Sn3Ge8Si [P3m1], Al substituting for Si, 1 in 4; HSE06 (remark: doubtful: it includes the strain energy of another functional's geometry); substitutional energy: -0.33 eV
Zr2TiC [P-6m2, No. 187], N(C) center, substituted fraction x = 1/8; LDA (remark: doubtful: the average over energy may be far from the value at the Fermi level itself, and can even change the other way); density of states N(E) averaged over approximately E_F ± 0.4 eV: 0.896 states/eV per atom
TaMn4Al3 [P4/mmm], (110) surface, 6.3 Å film; PBEsol; magnetization M: 1.10 μB per atom
Sc7Co2Se2 [Imm2]; r²SCAN; computed VBM–CBM gap: 0.00 eV